TaNb6 (space group I4/mmm) | SevenNet-l3i5 (machine-learned potential) | energy of formation: 0.00 eV per atom